crystal	case	method	remark	activation barrier from the separately adsorbed reactants [eV]
reaction Ru(dmpd)2* + O* → Ru(CH3C(CH2)CHC(CH2)CH2)(dmpd)* + OH* on Ru(10-15)	dmpd: 2,4-dimethylpentadienyl	rev-vdW-DF2	this method missed its lab check; a much lower path may exist	2.16
reaction Mo(Cp)* + O* → Mo* + cyclo[CH(O)CHCHCHCH]* on Mo(110)	-	optB88-vdW//rev-vdW-DF2	the same calculation in rev-vdW-DF2 missed its lab check; the saddle has no imaginary mode on a rigid slab; the saddle is only one stage's, and another may be higher; a lower path, on which other bonds change too, may exist; the barrier may be far too high, as the path may not begin at the reactant's lowest pose; DFT didn't follow the whole path	2.23
Langmuir–Hinshelwood step Zn(C₂H₅)(a) + H(a) → Zn(a) + C₂H₆(a) on the (111) face of Rh	-	r2SCAN+rVV10//rev-vdW-DF2	the same calculation in rev-vdW-DF2 missed its lab check; a lower path, on which other bonds change too, may exist; the slab's lower magnetic state isn't used	1.20
reaction NH₂* + O* → NH* + OH* on the Ir(111) surface	-	optB88-vdW//rev-vdW-DF2	the same calculation in rev-vdW-DF2 missed its lab check	1.10